Calculated properties

gas-phase reaction WOF → WF + O by rev-vdW-DF2//PBE0-D3(BJ) (remark: not checked against measurements) => reaction enthalpy at 298 K 802.8 kJ/mol
reaction TiCl* + H* → Ti* + HCl* on Si-terminated C54-TiSi2(111) by harmonic transition-state theory on optB88-vdW//rev-vdW-DF2 (remark: the same calculation in rev-vdW-DF2 missed its lab check on barriers) => log10 of the forward rate constant in s⁻¹ at 200 °C, per site at unit coverages -11.1, log10 of the forward rate constant in s⁻¹ at 300 °C, per site at unit coverages -6.9, log10 of the forward rate constant in s⁻¹ at 400 °C, per site at unit coverages -4.0, 300 °C reverse rate constant per site at unit coverages, log10(k/s⁻¹) 11.5
gas-phase dissociative electron attachment e⁻ + ZnMe2(NHMe2) → ZnMe(NHMe2)⁻ (as loosely held pieces) + CH3 by r2SCAN-D4//ωB97X-D3(BJ) (remark: not checked against measurements) => reaction threshold energy from thermochemistry at 0 K 2.35 eV
88°-misoriented asymmetric (9 2 -1)/(-4 3 -19) grain boundary in C11b-phase WSi2 by r2SCAN => maximum interstitial hole radius, hole centre to nearest atom centre 2.29 Å
amorphous In-Ga-Zn-O (In:Ga:Zn = 3:1:2), In atom (neighbours O at 2.05, 2.13, 2.19 and 2.26 Å; H at 1.82 Å; nearest metal In at 3.03 Å; 1.82 Å from the defect) at an O vacancy holding one H (charge +1; as H on metal; the missing O was bonded to 3 In and 1 Ga; nearest metals In at 2.0 Å, In at 2.2 Å, In at 2.3 Å, Ga at 2.8 Å and Zn at 3.2 Å) by r2SCAN ΔSCF (remark: not checked against measurements; a learned potential made the glass; without the cell's charged background, about 0.2 eV higher per unit of positive charge) => In 3d binding energy relative to the average for indium in the defect-free film 0.45 eV
monoclinic gallium oxide, chlorine interstitial (Cl_i), at the energy minimum of the migration path by HSE06 (remark: a rival form or path lies close; not checked against measurements) => P_min (q = +1, E_F at VBM), lowest principal value of the elastic dipole tensor P_ij (P > 0 for expansion) 15.7 eV, intermediate principal value of the elastic dipole tensor (positive = expansive) for charge state +1, Fermi level at the VBM 18.5 eV, P_1 in the +1 charge state for E_F = E_v (elastic dipole principal values ordered P_1 ≥ P_2 ≥ P_3, positive for dilatation of the crystal) 36.7 eV
MoF6 adsorbed on bare Ti(0001), coverage 0.84 per nm², intact by r2SCAN+rVV10 (remark: the slab's magnetism is unchecked; the slab's magnetism is probably much exaggerated; at best metastable, as a reacted form is lower in r2SCAN+rVV10; a bond of the surface opens) => adsorbate-induced work-function shift, Δφ 0.91 eV, unsigned net spin moment of the adsorbate by Hirshfeld population analysis 3.19 μB
rock-salt titanium carbide in Fm-3m, cadmium dopant on a titanium site (Cd_Ti) by r2SCAN (remark: not checked against measurements) => V_rel 7.0 Å³, dE_f/dε for biaxial strain in the (001) plane, tension positive -174 meV/%, formation energy change per unit tensile strain under [100] uniaxial stress -70 meV/%